First-principles data

Q: What does RPBE on r²SCAN geometries give for the recoil ejection of SiH from the surface of H-passivated 2×1 Si(100) surface with each dimer atom capped by a single H (kick 25° from the outward normal at a random open azimuth to the group SiH as a whole, which has 3 Si-Si bonds to the surface and whose Si lies 1.39 Å below the highest atom, 1.18 nm² cell at 0 K) (remark: the same calculation in r2SCAN missed its lab check on differences between elements' cohesive energies)?
A: The neutral SiH removal energy at frozen geometry is 6.42 eV.

Q: What does DFT (r2SCAN) give for the recoil ejection of SiF from the surface of β-Si3N4(0001) with 6.0 F and 6.0 NH per nm² (kick 25° from the outward normal at a random open azimuth to the group SiF as a whole, which has 3 Si-N bonds to the surface and whose Si lies 1.28 Å below the highest atom, 1.50 nm² cell at 0 K) (remark: not checked against measurements)?
A: The neutral SiF removal energy at frozen geometry is 13.22 eV.

Q: What does RPBE on r²SCAN geometries give for the recoil ejection of N from the surface of bare TiN(100) (kick 25° from the outward normal at a random open azimuth to the N atom, which has 5 N-Ti bonds to the surface and is outermost, 0.71 nm² cell at 0 K) (remark: not checked against measurements)?
A: The energy to remove a neutral N atom to infinity without relaxation is 7.87 eV.

Q: What does PBEsol on r²SCAN geometries give for the recoil ejection of O from the surface of bare α-Al2O3(0001) (kick 25° from the outward normal at a random open azimuth to the O atom, which has 3 O-Al bonds to the surface and lies 0.14 Å below the highest atom, 1.37 nm² cell at 0 K) (remark: not checked against measurements)?
A: The energy to remove a neutral O atom to infinity without relaxation is 9.47 eV.

Q: What does HSE06 on r²SCAN geometries give for the recoil ejection of O from the surface of clean monoclinic HfO₂(1̄11) surface (kick 25° from the outward normal at a random open azimuth to the O atom, which has 2 O-Hf bonds to the surface and is outermost, 1.31 nm² cell at 0 K) (remark: not checked against measurements)?
A: The energy to remove a neutral O atom to infinity without relaxation is 9.53 eV.

Task: estimate the r²SCAN+rVV10 on r²SCAN geometries result for the recoil ejection of SiF3 from the surface of Si0.5Ge0.5(100)-(2×1), with one H on each dimer atom, then modified (H replaced by F: 4.9 per nm²) (recoil group: whole SiF₃, direction: outward normal, surface attachment: 1 Si-Ge bond, depth of group's Si below highest atom: 0.89 Å, cell: 1.22 nm², temperature: 0 K) (remark: not checked against measurements).
Answer: neutral SiF₃ removal energy at frozen geometry 3.06 eV

Task: estimate the r²SCAN+rVV10 on r²SCAN geometries result for the recoil ejection of HCl from the surface of α-cristobalite SiO2(101) with 4.9 single silanols per nm², then modified (added HCl: 3.7 per nm²) (kick along the outward normal to the group HCl as a whole, which has no covalent bonds to the surface and whose Cl is outermost, 1.63 nm² cell at 0 K) (remark: not checked against measurements).
Answer: neutral HCl removal energy at frozen geometry 0.86 eV